First-principles data

Al2AsSb (P-4m2), substitutional Se on the Sb site (SeSb), ordered phase of the alloy by r2SCAN+rVV10 => Q_Bader(Se), q = +1 -1.58 e